Computed values

Calculations on BeAl6P2As5 (C2, No. 5) (near configuration) with HSE06 yield a calculated gap between filled and empty levels of 0.000 eV.
Calculations on neutral Pt on the Ge site (site 3 of 3) in Pd4PtNiGe3 (P1, No. 1) (vs. pure elements, 27 atoms/cell) with r2SCAN yield a defect formation energy of 2.80 eV.
With r2SCAN, we obtain for BaSrLa2Al4O12 (I4/mmm) a density of 5.974 g/cm³, a mean distance to the nearest neighbour of 2.059 Å, a lattice constant a of 5.411 Å, a lattice constant c of 15.24 Å, a mean distance from Ba to its 12 nearest neighbours of 2.754 Å and a mean distance from Sr to its 12 nearest neighbours of 2.736 Å.
With PBEsol, we obtain for ordered Cu2Si0.75Ge0.25 (I4mm, No. 107) a volume of 12.8 Å³/atom.